Simulation summary

crystal & method & remark & thermochemical onset at 0 K [eV] \\
\hline
polar dissociation of an isolated Ni(CO)$_{2}$(PF$_{3}$) molecule to Ni(CO)(PF$_{3}$)⁻ and CO⁺ by electron impact & r2SCAN-D4//ωB97X-D3(BJ) & not checked against measurements; the double hybrid and the other functionals disagree & 14.76 \\
the gas-phase dissociative ionization e⁻ + AlH3(NEtMe2) → AlH2(NEtMe2)⁺ + H + 2 e⁻ & ωB97M-V//ωB97X-D3(BJ) & not checked against measurements & 8.75 \\
Br atom elimination from SnBrI upon gas-phase electron capture to leave the SnI⁻ anion & PBE0-D3(BJ)//ωB97X-D3(BJ) & not checked against measurements & 1.78 \\
gas-phase dissociative electron attachment e⁻ + In(tBu)3 → In(tBu)2⁻ + tBu & PBE0-D3(BJ)//ωB97X-D3(BJ) & not checked against measurements & 0.55 \\
SiH$_{3}$⁻ + AsH$_{2}$ fragmentation channel in DEA to gaseous AsH$_{2}$(SiH$_{3}$) & CCSD(T)//ωB97X-D3(BJ) & not checked against measurements & 1.33 \\
gas-phase dissociative electron attachment e⁻ + WEtCl5 → WEtCl4⁻ + Cl & r2SCAN-D4//ωB97X-D3(BJ) & not checked against measurements & -0.49 \\
the gas-phase dissociative ionization e⁻ + Si(vinyl)4 → Si(vinyl)3⁺ + C2H3 + 2 e⁻ & ωB97M-V//ωB97X-D3(BJ) & not checked against measurements & 10.08 \\
gas-phase dissociative electron attachment e⁻ + SnH2(NMe3) → SnH2⁻ + NMe3 & CCSD(T)//ωB97X-D3(BJ) & not checked against measurements & -0.08 \\